According to DFT-HSE06, SrCa2AlO4F (I4/mcm) has a calculated band gap of 6.46 eV.

At the the study of adsorption in HSE06 (starting from r2SCAN's structures) level, chalcopyrite copper indium telluride(110) shows an adsorption energy of CO by HSE06 of -0.45 eV.

According to DFT-r2SCAN, MgMo5Zn4Al10(312) (I4/m) has a work function of 4.40 eV.

According to DFT-r2SCAN, the (110) surface of FeRuRhGe (F-43m) has a surface energy of 1.78 J/m2.

According to r2SCAN+rVV10, ZnTi4Se8I (R3m) (remark: the magnetic order is undecided) has a largest atomic moment of 0.29 μB, a magnetisation of 0.02 T, a size of the spin polarisation at Fermi level of 36 % and a lead of parallel spins over the best other order of 1 meV per magnetic atom.

According to DFT-r2SCAN, Hf5NbS8 (Pm) has a formation energy of -1.62 eV/atom.

At the DFT-r2SCAN level, the (02-21) surface of LaAg4Sc3S8 (P3m1) shows a surface energy of 0.46 J/m2.

At the r2SCAN, averaged at 300 K, over all directions level, HgGa2Se2 (R-3m) shows a mean hole mass of 0.36 mₑ.